Simulation summary

amorphous Si2N2O with 1.7 NH2, 3.4 OH and 3.4 NH per nm², etch step (*N)(*O)2SiF + HF(g) + HF(g) → (*N)(*O)SiF2 + *OH + HF(g) (HF breaking the Si-O back bond, with a second HF as the proton's relay), at the Si that starts bonded to F at 1.59, O at 1.62, O at 1.62 and N at 1.70 Å, whose 1.62 Å bond breaks, 1.18 nm² cell | r²SCAN+rVV10 (remark: one patch of a glass that a learned potential made; one site of one small amorphous model; the surface is metastable, as it has a lower form) | ZPE correction to E_a (adsorbed state → TS) 0.02 eV | ZPE correction to the transition-state energy relative to the separated reactants 0.15 eV | ZPE correction to the coadsorption energy of both molecules before reaction 0.13 eV
bare (110) facet of InAs, etch step (*As)2(*AsF)InF → the surface without it + InF(g) (InF leaving; once the site has reacted with 1 F2), 1.57 nm² slab cell | r²SCAN+rVV10 (remark: it's only for a move to another site; its electronic state is in doubt; the saddle may be that of another motion) | ΔE_ZPE for the activation barrier -0.02 eV
α-phase Al2O3(0001) surface after hydroxylation, with an areal density of bridging OH of 15.3 nm⁻², reaction O-H* + Sb(OEt)3 → O-Sb(OEt)2* + EtOH (first ligand exchange), in-plane supercell area 1.37 nm² | r²SCAN+rVV10 | zero-point vibrational energy (ZPVE) correction to the barrier height, measured from the adsorbed state -0.09 eV | zero-point energy correction to the transition-state energy relative to the separated reactants -0.09 eV | zero-point energy correction to the adsorption energy before reaction 0.00 eV | ZPE contribution to the overall reaction energy, with reactants and products both at infinite separation -0.02 eV
α-cristobalite SiO2(101) with 4.9 single silanols per nm², reaction O-SiMe2Cl* + O3 → O-SiMeCl(OOOMe)* (oxidant's insertion; following O-H* + SiMe2Cl2 → O-SiMe2Cl* + HCl; the grafted Si is bonded to one O of the surface), 1.63 nm² cell | r²SCAN+rVV10 | zero-point vibrational energy (ZPVE) correction to the barrier height, measured from the adsorbed state 0.00 eV | zero-point energy correction to the transition-state energy relative to the separated reactants 0.01 eV | zero-point energy correction to the adsorption energy before reaction 0.01 eV | zero-point vibrational energy (ZPVE) correction to the reaction energy of the product relative to the separated reactants 0.16 eV
otherwise H-passivated 4H-SiC(000-1), reaction H2O(g) → OH* + H* (dissociative adsorption) at two neighbouring top atoms (bare C and bare C), in-plane supercell area 0.98 nm² | r²SCAN+rVV10 | zero-point vibrational energy (ZPVE) correction to the barrier height, measured from the adsorbed state -0.08 eV | zero-point energy correction to the transition-state energy relative to the separated reactants -0.04 eV | zero-point energy correction to the adsorption energy before reaction 0.04 eV | zero-point vibrational energy (ZPVE) correction to the reaction energy of the product relative to the separated reactants 0.12 eV
Ge(111) with a monolayer of H (one on each outermost Ge atom), etch step (*Ge)SiH2Cl + H2O(g) → *GeH + SiH2Cl(OH)(g) (H2O breaking the last Si-Ge back bond), A_cell = 1.25 nm² | r²SCAN+rVV10 | ZPE correction to E_a (adsorbed state → TS) 0.01 eV | ZPE correction to the transition-state energy relative to the separated reactants 0.06 eV | ZPE correction to the reactant adsorption energy 0.05 eV | zero-point vibrational energy (ZPVE) correction to the reaction energy, with reactants and products at infinite separation -0.01 eV
Si0.5Ge0.5(100)-(2×1), with one F on each dimer atom, etch step F(g) → F (on its neighbour Si), with the surface's Si-Si parted (the first reaction of F• near the Ge-Si back bond of (*Ge)(*Si)(*SiF)GeF), near the site: one Si atom starts bonded to Si at 2.34, Si at 2.37, Si at 2.37, Ge at 2.40 Å, 1.22 nm² cell | r²SCAN+rVV10 (remark: one random arrangement of the alloy; the etchant has already bound at the start; the saddle may be that of another motion) | change in activation energy on including zero-point energy, with the barrier taken from the path's initial configuration -0.04 eV | zero-point energy correction to the transition-state energy, relative to the separated reactants 0.01 eV
otherwise unpassivated InP(110) surface, reaction AsH2* → AsH* + H* (decomposition of an adsorbed fragment; the group's H moves to a surface P atom that is three or more bonds from its site) at two bonded surface atoms (In-AsH2 and P-H), in-plane supercell area 1.47 nm² | r²SCAN+rVV10 | zero-point vibrational energy correction to the barrier height -0.07 eV
Si(100)-(2×1), with one OH and one H on each dimer, and every OH on the same side of the row, reaction O-H* + O-SiH(NMe2)2* → (O)2SiH(NMe2)* + HNMe2 (later ligand exchange; following O-H* + SiH(NMe2)3 → O-SiH(NMe2)2* + HNMe2; the grafted Si is bonded to one O of the surface), 1.18 nm² cell | r²SCAN+rVV10 | zero-point-energy contribution to the activation barrier 0.03 eV
clean AlN(10-10), reaction AsH3(g) → AsH2* + H* (dissociative adsorption; AsH2 goes to the Al atom and H to the N atom) at two bonded surface atoms (bare Al and bare N), 1.23 nm² cell | r²SCAN+rVV10 | ΔZPE (adsorbed reactants → transition state) -0.10 eV | zero-point energy correction to the transition-state energy relative to the separated reactants -0.03 eV | zero-point energy correction to the adsorption energy before reaction 0.07 eV | zero-point energy correction to ΔE_rxn (separated reactants → product) 0.12 eV
Ta(110) with 0.8 Cl/nm² on the terrace, etch step *TaOCl + *Cl → TaOCl2(g) (the Ta is an adatom, and takes Cl from the terrace), 1.23 nm² slab cell | r²SCAN+rVV10 | ΔE_ZPE for the activation barrier -0.01 eV
unpassivated clean GaAs(110) surface, reaction Ga(C2H5)3(g) → Ga(C2H5)2* + C2H5* (dissociative adsorption; Ga(C2H5)2 goes to the As atom and C2H5 to the Ga atom) at two top atoms that face each other across a trough (bare Ga and bare As), in-plane supercell area 1.35 nm² | r²SCAN+rVV10 | zero-point vibrational energy (ZPVE) correction to the barrier height, measured from the adsorbed state -0.02 eV | zero-point energy correction to the transition-state energy relative to the separated reactants -0.03 eV | zero-point energy correction to the adsorption energy before reaction -0.01 eV | zero-point vibrational energy (ZPVE) correction to the reaction energy of the product relative to the separated reactants 0.00 eV